Calculations on Pb2SnHfO6 (R3m) with SevenNet-0 (machine-learned potential) (remark: without LO-TO splitting) yield a top optical phonon of 751 cm-1.
Calculations on ordered Na0.5Li0.5NbO3 (R3) (+1.6% biaxial strain in the (11-20) plane) with PET-OMAD-S+D3(BJ) (machine-learned potential) yield a volume of 11.3 Å³/atom.
With DFT-PBEsol, we obtain for IrCoAl2 (P2_1) an energy of formation of -0.62 eV/atom.
With rev-vdW-DF2, we obtain for SbBP2 (P-3m1) (remark: doubtful) a lattice constant c of 15.55 Å.